Simulation summary

* Li2CdSiSe4 [I-42m]: rSCAN calculated minimum vertical band gap 2.416 eV
* CsSnF3 (cesium tin fluoride) [R3c]: HSE06 calculated minimum vertical band gap 4.967 eV
* rhombohedral tungsten disulfide, at 0.5 GPa: r2SCAN+D3(BJ) calculated minimum vertical band gap 1.990 eV [experiment: WS2 (3R, R3m) at ambient pressure: smallest direct gap = 2.06 eV (77 K, A exciton transition energy, exciton binding not added)]
* Cd4SSe3 [R3m]: GW (G0W0 from HSE06) calculated minimum vertical band gap 1.767 eV